{"compound": "Ba3N", "space_group": "P63/mcm", "system": "+0.5% uniaxial strain along [0001]", "method": "DFT-PBE", "density of states within about 0.2 eV of the Fermi level [states/eV per atom]": 0.777, "energy relative to the unstrained cell [meV/atom]": 0.139, "uniaxial stress, positive in tension [GPa]": 0.247}
{"compound": "distrontium cuprate (Sr₂CuO₃)", "space_group": "Immm", "system": "-1.5% [010] uniaxial strain", "method": "DFT-r2SCAN", "density of states within about 0.2 eV of the Fermi level [states/eV per atom]": 0.118, "energy relative to the unstrained cell [meV/atom]": 1.858, "uniaxial stress, positive in tension [GPa]": -2.687}
{"compound": "TiWAl6", "space_group": "P4/mmm", "method": "r²SCAN+SOC", "density of states within about 0.2 eV of the Fermi level [states/eV per atom]": 0.256}
{"compound": "beta-scandium", "method": "AM05", "density of states within about 0.2 eV of the Fermi level [states/eV per atom]": 2.495, "mean Fermi velocity [10⁵ m/s]": 2.342, "shear modulus (Hill average) [GPa]": 13.29, "Young's modulus (Hill average) [GPa]": 37.05, "elastic constant C11 [GPa]": 60.44, "elastic constant C12 [GPa]": 57.12, "lab value": "Sc (P63/mmc): Young's modulus = 78 GPa (polycrystal, 298 K); Sc (hexagonal, P63/mmc): shear modulus = 29.1 GPa"}
{"compound": "TiCoCu2", "space_group": "Pmmm", "method": "DFT-PBEsol", "density of states within about 0.2 eV of the Fermi level [states/eV per atom]": 0.651, "mean Fermi velocity [10⁵ m/s]": 3.042, "spin polarisation near the Fermi level [%]": -24.01, "largest spin moment on one atom [μB]": 0.721}
{"compound": "Hf₃VWC₅", "space_group": "R3m", "method": "DFT-PBEsol", "density of states within about 0.2 eV of the Fermi level [states/eV per atom]": 0.328}
{"compound": "C15 ThRu₂", "system": "(001)-plane biaxial strain: +1%", "method": "SCAN", "remark": "doubtful: the average over energy may be far from the value at the Fermi level itself, and can even change the other way", "density of states within about 0.2 eV of the Fermi level [states/eV per atom]": 1.121}
{"compound": "TaNbCo6", "space_group": "P-6m2", "system": "-1.2% uniaxial strain along [0001]", "method": "DFT-PBEsol", "density of states within about 0.2 eV of the Fermi level [states/eV per atom]": 0.944, "energy relative to the unstrained cell [meV/atom]": 2.443, "uniaxial stress, positive in tension [GPa]": -5.392}
{"compound": "YZrPt₂", "space_group": "Amm2", "system": "constrained to the YTaPt₂ lattice", "method": "DFT-PBEsol", "density of states within about 0.2 eV of the Fermi level [states/eV per atom]": 0.622, "mean Fermi velocity [10⁵ m/s]": 4.029}
{"compound": "WAlN₂", "space_group": "P3m1", "system": "+3% biaxial strain in (0001), no Poisson relaxation", "method": "DFT-PBEsol", "density of states within about 0.2 eV of the Fermi level [states/eV per atom]": 0.735, "mean Fermi velocity [10⁵ m/s]": 2.288}
{"compound": "ordered TiSe₀.₅S₀.₅", "space_group": "Imm2", "system": "(100)-plane biaxial strain: +1.5%", "method": "r²SCAN+SOC", "remark": "doubtful", "density of states within about 0.2 eV of the Fermi level [states/eV per atom]": 0.168}
{"compound": "ScNbVMo", "space_group": "Pm", "system": "+2.25% [100] uniaxial strain", "method": "vdW-DF-cx", "density of states within about 0.2 eV of the Fermi level [states/eV per atom]": 1.298, "mean Fermi velocity [10⁵ m/s]": 2.816}
{"compound": "ordered Zn₀.₅Cd₀.₅O", "space_group": "P4/mmm", "system": "(100)-plane biaxial strain: +2.4%", "method": "DFT (LDA)", "density of states within about 0.2 eV of the Fermi level [states/eV per atom]": 0.090, "energy relative to the unstrained cell [meV/atom]": 10.56, "mean in-plane stress, positive in tension [GPa]": 6.184}
{"compound": "Pb₂FeNbO₆", "space_group": "P4/mmm", "method": "DFT-r2SCAN", "density of states within about 0.2 eV of the Fermi level [states/eV per atom]": 0.108, "spin polarisation near the Fermi level [%]": -39.91, "largest spin moment on one atom [μB]": 4.034, "lab value": "PbFe0.5Nb0.5O3 (alloy, rhombohedral perovskite, R3): ordered moment = 2.55 μB (polycrystal, for Fe, 4.2 K, neutron diffraction)"}
{"compound": "LiReSbBi", "space_group": "I4/mmm", "method": "DFT-r2SCAN", "density of states within about 0.2 eV of the Fermi level [states/eV per atom]": 0.476, "spin polarisation near the Fermi level [%]": 9.71}
{"compound": "Ti₃HfCN₃", "space_group": "R3m", "method": "DFT-PBE", "density of states within about 0.2 eV of the Fermi level [states/eV per atom]": 0.360}
{"compound": "VZr3N4", "space_group": "Cmmm", "method": "DFT-PBE", "density of states within about 0.2 eV of the Fermi level [states/eV per atom]": 0.387, "spin polarisation near the Fermi level [%]": 11.15, "largest spin moment on one atom [μB]": 1.523}
{"compound": "MnCo₂Ge", "space_group": "Fm-3m", "method": "DFT-PBE", "density of states within about 0.2 eV of the Fermi level [states/eV per atom]": 0.329, "mean Fermi velocity [10⁵ m/s]": 5.009, "spin polarisation near the Fermi level [%]": 96.26, "largest spin moment on one atom [μB]": 2.975, "lab value": "ordered moment = 3.6 μB (L21, for Mn)"}
{"compound": "ZrNbCN", "space_group": "P4/mmm", "system": "+1% biaxial strain in the (001) plane, other dimensions held", "method": "DFT-PBE", "density of states within about 0.2 eV of the Fermi level [states/eV per atom]": 0.383, "mean Fermi velocity [10⁵ m/s]": 7.511, "energy relative to the unstrained cell [meV/atom]": 4.504, "mean in-plane stress, positive in tension [GPa]": 6.277}
{"compound": "RbSr3AsSe2", "space_group": "P4/mmm", "system": "-3% biaxial strain in the (001) plane, other dimensions held", "method": "revPBE", "density of states within about 0.2 eV of the Fermi level [states/eV per atom]": 0.209}
{"compound": "MoSn₂S₃Se₃", "space_group": "P3m1", "system": "pressurized to 0.5 GPa", "method": "rev-vdW-DF2", "remark": "doubtful", "density of states within about 0.2 eV of the Fermi level [states/eV per atom]": 0.206}
{"compound": "Ba₂TiNbS₆", "space_group": "P-3m1", "system": "uniaxially strained by -2.4% along [1-100], zero transverse strain", "method": "DFT-PBEsol", "remark": "doubtful", "density of states within about 0.2 eV of the Fermi level [states/eV per atom]": 0.114}
{"compound": "1T-niobium diselenide", "method": "optB88-vdW", "density of states within about 0.2 eV of the Fermi level [states/eV per atom]": 0.638, "mean Fermi velocity [10⁵ m/s]": 4.307}
{"compound": "Cu3Au-type PdCu₃", "system": "(111)-plane biaxial strain: -1%", "method": "DFT-r2SCAN", "density of states within about 0.2 eV of the Fermi level [states/eV per atom]": 0.343, "mean Fermi velocity [10⁵ m/s]": 6.908, "energy relative to the unstrained cell [meV/atom]": 2.541, "mean in-plane stress, positive in tension [GPa]": -3.223}